the aqueous conversion of [Cu(C7H6N2)(H2O)5]²⁺ (octahedral, doublet, ligand bound by 1 ring N, protonated at ring N) to [Cu(C7H6N2)(H2O)4]²⁺ (square pyramidal, doublet, ligand bound by 1 ring N, protonated at ring N) (balanced by liquid water; ligand, in any protonation state: benzimidazole) was studied in r²SCAN-D4/SMD//B3LYP-D4 with no outer waters (remark: not checked against measurements), where its standard Gibbs energy change at 25 °C equals 3.4 kJ/mol.
the aqueous conversion of [Sn(C6H4O2)2(H2O)2] (distorted octahedral, singlet, ligand bound by 4 phenolic O) to [Sn(C6H4O2)(C6H5O2)(OH)(H2O)2] (octahedral, singlet, ligand bound by 3 phenolic O, protonated at phenolic O) (balanced by liquid water; ligand, in any protonation state: catecholate) was studied in r²SCAN-D4/SMD//B3LYP-D4 with no outer waters (remark: not checked against measurements), where its standard Gibbs energy change at 25 °C equals 15.7 kJ/mol.